First-principles data

According to rev-vdW-DF2, O2 on the (0001) surface of ruthenium precovered with 5.9 CH3 species per nm² (supercell area of 1.02 nm²) (remark: an adsorbed state may be short-lived) has a nearest surface Ru distance from adsorbate O of 1.97 Å and a d_O–O of the adsorbed species of 1.44 Å.